{"compound": "amorphous In-Ga-Zn-O (In:Ga:Zn = 3:1:1)", "system": "O atom (bonded to 3 In and 1 Ga; 2.97 Å from the defect) at an O vacancy holding one H (charge +1; as H on metal; the missing O was bonded to 2 In and 1 Ga; nearest metals Ga at 1.6 Å, In at 2.2 Å, In at 2.6 Å, In at 3.2 Å and In at 3.6 Å)", "method": "HSE06 on r²SCAN geometries", "remark": "such values missed their lab check; a learned potential made the glass", "quadrupole coupling C_Q of ¹⁷O [MHz]": -1.85}
{"compound": "tetragonal SrTiO3", "system": "hydrogen interstitial next to a vacancy on the titanium sublattice, charge -3, atom: Ti with 6 O at 1.78 to 2.06 Å, 3.9 Å from the defect", "method": "PBEsol ΔSCF on r²SCAN geometries", "remark": "such values missed their lab check, which had only other elements", "core-level Ti 2p binding-energy shift (relative to the perfect crystal) [eV]": -0.39}
{"compound": "the reaction CH4* → CH3* + H* on Co/Si-terminated CoSi2(110)", "method": "RPBE//rev-vdW-DF2", "remark": "not checked against measurements", "reaction energy (each species adsorbed separately) [eV]": 0.35}
{"compound": "amorphous SiO2 surface with an OH density of 4.1 nm⁻²", "system": "reaction Mo(CO)6 → Mo(CO)5* + CO at a full inhibitor layer of pivalic acid (bound by tBuCOOH + OH* → C5H9O2* + H2O; 2.8 per nm²), 1.45 nm² cell", "method": "HSE06-D3(BJ)//r²SCAN+rVV10", "remark": "not checked against measurements; one patch of a glass that a learned potential made; the slab has a lower form", "transition-state energy (relative to the separated reactants) [eV]": 1.53, "activation barrier (from the adsorbed state) [eV]": 2.10, "shift of the transition-state energy by the inhibitor (inhibited less uninhibited surface, each at its best site) [eV]": 1.28, "reaction energy (from the separated reactants to the adsorbed products) [eV]": 1.21, "reaction energy (from the separated reactants to the separated products) [eV]": 1.39}
{"compound": "polar orthorhombic (Pca21) HfO2 with Sr on 6.25% of the cation sites and compensating vacancies on 3.12% of the O sites", "system": "stress-free, one quasi-random Hf30Sr2O62 cell, lowest unconstrained path found for polarization reversal in 32 formula units", "method": "HSE06 on r²SCAN+rVV10 geometries", "calculated band gap (at the transition state) [eV]": 5.4}
{"compound": "second intermediate minimum along the reaction coordinate for Si–N scission by H3PO4 in the water-solvated silicon nitride model cluster Si(NH2)2(OH)-N(SiH3)2", "system": "3 further explicit waters, etchant at 1 mol/L, associative path; at this point: adduct", "method": "ωB97M-V/SMD//B3LYP-D4", "Si-N Wiberg bond order (bond to the leaving group)": 0.40, "intrinsic atomic orbital charge on the central Si [e]": 1.78, "intrinsic atomic orbital charge on the leaving N [e]": -1.10}
{"compound": "the reaction CH2OH* → CHOH* + H* on Ni/Si-terminated NiSi(111)", "method": "RPBE//rev-vdW-DF2", "remark": "the barrier may be too low, as DFT didn't follow the whole path", "activation barrier from the adsorbed reactant [eV]": 1.16}
{"compound": "wurtzite GaN", "space_group": "P63mc, no. 186", "system": "nickel interstitial, net spin 2 μB at charge +2 and 1 μB at charge +1", "method": "r2SCAN", "remark": "this method missed its lab check", "transition level above valence band (+2/+1) [eV]": 0.74, "transition level below conduction band (+2/+1) [eV]": 1.62}
{"compound": "bare Mo(110) slab", "system": "Si atom (bonded to O and 3 C) of intact adsorbed SiMe3(OEt), coverage 0.89 per nm²", "method": "r²SCAN on r²SCAN+rVV10 geometries", "remark": "the hole is probably overscreened in this small cell", "Bader charge of Si (with the core hole, counting its charge) [e]": 2.16, "adsorbate's gain of Bader electrons with the core hole (which overstates the charge transfer)": 0.42}
{"compound": "surface reaction IrCl3* + Si* ⟶ IrCl2* + SiCl* on the Ir(111) slab", "method": "harmonic transition-state theory on RPBE//rev-vdW-DF2", "remark": "a bond is so stretched that an adsorbate may be little more than its pieces; the barrier may be too low, as DFT didn't follow the whole path", "log10 of the backward rate constant in s⁻¹ (300 °C, per site at unit coverages)": 0.7}
{"compound": "Si(100)-(2×1), with one H on each dimer atom", "system": "surface Si atom (bonded to H and 2 Si, and to Sn of the adsorbate; 0.1 Å above the adsorbate-free surface's top heavy atom) beside reacted Sn(NMe2)4 (split into C6H18N3Sn (on Si) and C2H6N (on Si)), coverage 0.85 per nm²", "method": "r²SCAN on r²SCAN+rVV10 geometries", "remark": "other products may be lower", "Bader charge of Si (ground state) [e]": 0.48, "Bader charge of Si (with the core hole, counting its charge) [e]": -0.58}
{"compound": "TiI3* on Al-terminated Al3Ti(110)", "method": "RPBE//rev-vdW-DF2", "remark": "the same calculation in rev-vdW-DF2 missed its lab check on binding energies", "harmonic free energy of adsorption at 10 Pa (200 °C) [eV]": -0.36, "harmonic free energy of adsorption at 10 Pa (300 °C) [eV]": -0.07, "harmonic free energy of adsorption at 10 Pa (400 °C) [eV]": 0.20}
{"compound": "O_i in a-Ga-Zn-O (Ga:Zn = 2:1)", "system": "at a site where it rests at charge 0 as a peroxide ion, with O bonded to Ga at 1.92 Å, Zn at 1.96 Å, and O bonded to Ga at 1.87 Å", "method": "r2SCAN", "remark": "a learned potential made the glass; not checked against measurements, and a related check on crystals missed; a single hole may be bound too weakly; one site in one model; a lower form of another sort isn't counted; the holes would rather be in the valence band", "transition level below conduction band (0/-1) [eV]": 1.60, "transition level below conduction band (-1/-2) [eV]": 1.63, "transition level above valence band (0/-1) [eV]": -0.06, "transition level above valence band (-1/-2) [eV]": -0.08}
{"compound": "Mn adatom on single-layer 1T-HfS2", "method": "transition-state theory on rev-vdW-DF2 with r²SCAN+rVV10's prefactor", "remark": "the same calculation in r2SCAN+rVV10 missed its lab check on barriers", "rate per path of hopping in the easiest direction (25 °C) [s⁻¹]": 8.7, "rate per path of hopping in the easiest direction (100 °C) [s⁻¹]": 1900, "rate per path of hopping in the easiest direction (250 °C) [s⁻¹]": 920000, "rate per path of hopping in the easiest direction (400 °C) [s⁻¹]": 2.8e+07}
{"compound": "Ti", "space_group": "P63/mmc", "system": "P on Ti's site at the I2 stacking fault on (0001)", "method": "r2SCAN", "distance from P to its nearest atom (on the site nearest the fault plane) [Å]": 2.782, "distance from P to its nearest atom (far from the fault) [Å]": 2.777, "relaxation volume (far from the fault) [Å³]": -10.0}
{"compound": "alpha-Al2O3", "system": "gallium replacing aluminum, in its lowest form at each charge", "method": "HSEsol", "remark": "the supercell may bias an open shell's anisotropy; not checked against measurements", "lowest principal value of the elastic dipole (positive if it expands the crystal) (charge +1, Fermi level at the valence band top) [eV]": 4.6, "middle principal value of the elastic dipole (positive if it expands the crystal) (charge +1, Fermi level at the valence band top) [eV]": 5.3, "highest principal value of the elastic dipole (positive if it expands the crystal) (charge +1, Fermi level at the valence band top) [eV]": 10.9}